Crystal; Case; Functional; Remark; Result
a-InGaZnO4 (cooling rate 270 K/ps); "O atom (neighbours Ga at 1.83 Å (which has 4 O), Ga at 1.85 Å (4 O), Zn at 1.98 Å (5 O); 3.2 Å from the defect) at an O vacancy holding one H (charge +1; as H on metal; the missing O was bonded to 2 In and 2 Zn; nearest metals Zn at 2.0 Å, Zn at 2.0 Å, In at 2.1 Å, Zn at 3.2 Å and Ga at 3.3 Å)"; HSE06 ΔSCF on r²SCAN geometries; "not checked against measurements; a learned potential made the glass; includes a lasting rearrangement of the glass; without the cell's charged background, about 0.2 eV higher per unit of positive charge"; O 1s core-level shift (CLS) from the mean O binding energy in the pristine film 0.10 eV
amorphous HfF4; reaction HfH2* + F* + SiH4(g) → HfH3* + SiH3F(g) at a top Hf atom (originally bonded to 6 F), in-plane supercell area: 1.39 nm2; HSE06-D3(BJ)//r²SCAN+rVV10; "not checked against measurements; includes a rearrangement of the surface; one site of one small amorphous model"; ligand-uptake reaction energy 0.67 eV
amorphous Si2N2O with 1.7 NH2, 3.4 OH and 3.4 NH per nm²; reaction N-H* + SiCl4 → N-SiCl3* + HCl, 1.18 nm² cell; optB88-vdW//r²SCAN+rVV10; "not checked against measurements; its edge-sharing tetrahedra may be unusually reactive; one patch of a glass that a learned potential made; the slab has a lower form"; reaction energy between isolated reactants and isolated products -0.17 eV
pristine Ru(0001); "tetrakis(tert-butoxo)hafnium adsorbed on a full inhibitor layer of ethanol (bound by EtOH → C2H5O* + ½ H2; 5.7 per nm²), less one molecule per cell,, 1.57 nm² periodic slab model"; transition-state theory on r²SCAN+rVV10; "not checked against measurements; with estimated vibrations"; log10(k_des/s⁻¹) for molecular desorption at 150 °C 11.4
gaseous CF; name: carbon monofluoride; PBE0-D3(BJ)//ωB97X-D3(BJ); this method's mean absolute error is over its lab check's limit; electron affinity (adiabatic) 0.58 eV
CH3NCH adsorbed on Si-terminated ZrSi2(021) (axes c < a < b); -; rev-vdW-DF2; this method missed its lab check; ΔE_form with CH4, NH3 and H2 gases as the energy reference 1.59 eV
product complex of the gas-phase silylation Rh(acac)3 + SiH4 → Rh(SiH3)(acac)2 + Hacac; "singlet; Hacac: acetylacetone (enol), acac: acetylacetonate"; PBE0-D3(BJ)//ωB97X-D3(BJ); not checked against measurements; enthalpy relative to the separated reactants at 298 K -42.9 kJ/mol
fluorine substituting for oxygen in amorphous indium gallium zinc oxide (In:Ga:Zn = 2:1:3); at an O site with original In–O bond lengths of 2.15, 2.18, 2.22 and 2.28 Å; HSE06 (relaxed in HSE06); "a learned potential made the glass; not checked against measurements; one site in one model"; reaction energy ΔE for V_O (charge +2) + ½F2 → filled site (charge +1) with EF at the conduction band minimum (negative if favourable) -3.91 eV